formula & symmetry & functional & result \\
\hline
C₂Hf₂Zr & No. 166 & DFT-r2SCAN & percent change in lattice parameter a per 1% change in volume 0.30; percent c-axis strain at 1% volumetric strain 0.40 \\
wesselsite (strontium copper tetrasilicate) & - & DFT-r2SCAN & percent change in lattice parameter a per 1% change in volume 0.18; percent c-axis strain at 1% volumetric strain 0.64 \\
scheelite-type yttrium vanadate & - & DFT-r2SCAN & percent change in lattice parameter a per 1% change in volume 0.29; percent c-axis strain at 1% volumetric strain 0.42 \\
Ta₈W & No. 139 & DFT-r2SCAN & percent change in lattice parameter a per 1% change in volume 0.34; percent c-axis strain at 1% volumetric strain 0.33 \\
MoO₅P & No. 85 & r2SCAN+U+rVV10 & percent change in lattice parameter a per 1% change in volume 0.14; percent c-axis strain at 1% volumetric strain 0.71 \\
O₉Sr₃W₂ & No. 15 & DFT-r2SCAN & percent change in lattice parameter a per 1% change in volume 0.25; percent change in lattice parameter b per 1% change in volume 0.39; percent c-axis strain at 1% volumetric strain 0.35 \\
LaInO & P4/nmm & DFT-r2SCAN & percent change in lattice parameter a per 1% change in volume 0.33; percent c-axis strain at 1% volumetric strain 0.33 \\
Sr₂CuO₃ (distrontium copper trioxide) & No. 71 & DFT-r2SCAN & percent change in lattice parameter a per 1% change in volume 0.47; percent change in lattice parameter b per 1% change in volume 0.28; percent c-axis strain at 1% volumetric strain 0.25 \\
Bi2(SeO3)2(SeO4) & C2/c & DFT-r2SCAN & percent change in lattice parameter a per 1% change in volume 0.38; percent change in lattice parameter b per 1% change in volume 0.46; percent c-axis strain at 1% volumetric strain 0.18 \\
VS & Cmcm & DFT-r2SCAN & percent change in lattice parameter a per 1% change in volume 0.42; percent change in lattice parameter b per 1% change in volume 0.38; percent c-axis strain at 1% volumetric strain 0.20 \\
Gd₂O₇W₂ & No. 88 & r2SCAN+U & percent change in lattice parameter a per 1% change in volume 0.33; percent c-axis strain at 1% volumetric strain 0.34 \\
BaNi₄O₈ & No. 166 & r2SCAN+U & percent change in lattice parameter a per 1% change in volume 0.24; percent c-axis strain at 1% volumetric strain 0.52 \\
N₂YZr & No. 166 & DFT-r2SCAN & percent change in lattice parameter a per 1% change in volume 0.34; percent c-axis strain at 1% volumetric strain 0.32 \\
CuK₂S₄V & No. 70 & r2SCAN+rVV10 & percent change in lattice parameter a per 1% change in volume 0.11; percent change in lattice parameter b per 1% change in volume 0.46; percent c-axis strain at 1% volumetric strain 0.43 \\
ScIr3B4 & P63/m & DFT-r2SCAN & percent change in lattice parameter a per 1% change in volume 0.36; percent c-axis strain at 1% volumetric strain 0.28 \\
Rh₄Sc₅Si₁₀ & No. 127 & DFT-r2SCAN & percent change in lattice parameter a per 1% change in volume 0.31; percent c-axis strain at 1% volumetric strain 0.39 \\
KAsO₂ (potassium metaarsenite) & No. 57 & DFT-r2SCAN & percent change in lattice parameter a per 1% change in volume 0.65; percent change in lattice parameter b per 1% change in volume 0.22; percent c-axis strain at 1% volumetric strain 0.14 \\
Ba₃Cr₂S₆ & No. 167 & DFT-r2SCAN & percent change in lattice parameter a per 1% change in volume 0.33; percent c-axis strain at 1% volumetric strain 0.33 \\
P₂Rh₃ & No. 115 & DFT-r2SCAN & percent change in lattice parameter a per 1% change in volume 0.44; percent c-axis strain at 1% volumetric strain 0.12 \\
BaO₆W₂ & No. 12 & r2SCAN+U & percent change in lattice parameter a per 1% change in volume 0.25; percent change in lattice parameter b per 1% change in volume 0.09; percent c-axis strain at 1% volumetric strain 0.65 \\
AlGd₃O₆ & No. 36 & DFT-r2SCAN & percent change in lattice parameter a per 1% change in volume 0.36; percent change in lattice parameter b per 1% change in volume 0.39; percent c-axis strain at 1% volumetric strain 0.25 \\
RuB2-type osmium diboride & - & DFT-r2SCAN & percent change in lattice parameter a per 1% change in volume 0.41; percent change in lattice parameter b per 1% change in volume 0.33; percent c-axis strain at 1% volumetric strain 0.26 \\
AlInO₃ & No. 148 & DFT-r2SCAN & percent change in lattice parameter a per 1% change in volume 0.30; percent c-axis strain at 1% volumetric strain 0.39 \\
Co₃Ir₂ & No. 12 & DFT-r2SCAN & percent change in lattice parameter a per 1% change in volume 0.37; percent change in lattice parameter b per 1% change in volume 0.28; percent c-axis strain at 1% volumetric strain 0.45 \\